Calculated properties

## N occupying the oxygen site in a-InGaZnO4 cooled from the melt at 3 K/ps, at an O site originally bonded to Ga at 1.85 Å, Zn at 1.96 Å, In at 2.16 Å, In at 2.38 Å
HSE06 (relaxed in HSE06) results
remark: a learned potential made the glass; not checked against measurements, and a related check on crystals missed; the RPA puts such levels lower in energy; one site in one model
(+1/-1) CTL below the CBM: 1.32 eV